CaHfNi2C2 in P-4m2 was studied in PBE, where its D(E) averaged from about 0.4 eV below to about 0.4 eV above EF equals 0.465 states/eV per atom.

Sb4SSe2Te3 in Cm was studied in PET-MAD-S 1.6+D3(BJ) (machine-learned potential), where its formation energy equals -0.23 eV/atom.

The neutral V_Al defect in tetragonal RhCuAl2 in #123 (simulation box of 32 atoms) was studied in rSCAN, where its D(E) averaged from about 0.4 eV below to about 0.4 eV above EF equals 0.322 states/eV per atom.

Within SevenNet-0 (machine-learned potential), rhombohedral InGaAl2O6 in #146 is found to have a bulk modulus B of 192 GPa.

Within PBEsol, the Al_Si defect (3-fold site) in trigonal WRuSi in #157 (1/9 substitution) (remark: doubtful: the average over energy may be far from the value at the Fermi level itself, and can even change the other way) is found to have a D(E) averaged from about 0.4 eV below to about 0.4 eV above EF of 0.845 states/eV per atom.

Within PET-OMAD-S (machine-learned potential), Y6GaBCPb in P4mm is found to have a VRH shear modulus G of 55.77 GPa, a Hill-averaged Young's modulus of 132.6 GPa and an ω_max(Γ) of the simulation cell of 501.4 cm-1.

Within PET-OMat-S (machine-learned potential), the Ga_Si defect in cubic ordered Sn0.375Si0.125Ge0.5 in #215 (1/4 substitution) is found to have a substitution energy of -0.32 eV.

The (11-20) facet of trigonal ordered Cd0.5Zn0.5S in #156 (thickness t = 5.9 Å) was studied in PBEsol, where its valence band maximum below the vacuum level equals 6.11 eV.

The neutral V_Ga defect (next to 4 As) in triclinic In2GaPAs2 in #1 (simulation box of 24 atoms) was studied in PW91 (remark: doubtful), where its net magnetic moment of the simulation cell (spin only) equals 0.174 μ_B and its maximum atom-resolved spin moment equals 0.070 μ_B.

Within HSE06@PBE, the (11-20) facet of trigonal ordered GaP0.5As0.5 in #156 (thickness t = 3.9 Å) is found to have a valence band maximum below the vacuum level of 6.07 eV.

A sheet of 1T-CrTe2 in P-3m1 (2 layers) was studied in PBEsol, where its E_vac − EF equals 5.18 eV.

The P_C defect in trigonal HfZr2CN2 in #164 (1/4 substitution) was studied in RPBE (remark: doubtful: it includes the strain energy of another functional's geometry), where its substitution energy equals 1.35 eV.

The (001) facet of orthorhombic LaNiSi2 in #63 (thickness t = 4.1 Å) was studied in r2SCAN+rVV10, where its D(E) averaged from about 0.2 eV below to about 0.2 eV above EF equals 0.683 states/eV per atom.

Within PBEsol, the (10-10) surface of PtPdSi in P-62m (5.6 Å film) is found to have an E_surf of 1.90 J/m².

Within MACE-MPA-0 (machine-learned potential), monoclinic ordered Sb2Se1.5Te1.5 in #12 is found to have a lowest Γ-point phonon frequency excluding acoustic modes (imaginary reported as negative) of 39.57 cm-1.

Within PET-OMat-S (machine-learned potential), Mg substituting for In (next to 1 As and 3 P) in In6P5As in C222 (1 in 12) is found to have a substitution energy of -0.09 eV.